DFT results

(112̄0) HgGeSe surface in P3m1, thickness t = 3.9 Å | MS0 | ionization potential (IP): 5.01 eV
Sn₂ZrSSe₅ in Cm, two-dimensional crystal, layer count 2 | HSE06+D3 (remark: doubtful) | electron affinity: 5.41 eV
(311) Cu3Au-type SnPt₃ surface, thickness t = 4.8 Å | HSE06 | WF: 5.00 eV
Mg₄Ca₄SiGe₃ in I4mm | GW (G0W0@HSE06) | calculated energy gap: 0.63 eV